DFT results

PtPd₂Li [P4/mmm] by r²SCAN-L → average volume per atom 14.5 Å^3/atom
GaBN₂ [P4̄m2] by HSE06 → average volume per atom 8.3 Å^3/atom
La₂LuSnN [P4/mmm] by PBEsol → average volume per atom 23.9 Å^3/atom
W₂InGaO₈ [Imm2] by HSE12 → average volume per atom 11.2 Å^3/atom